DFT results

Crystal	Space group	Case	Method	Density of states within about 0.4 eV of the Fermi level [states/eV per atom]
tetragonal Ir2PtCuAl8	P422	point defect Zn(Cu), on 1 of 4 sublattice sites	r2SCAN	0.408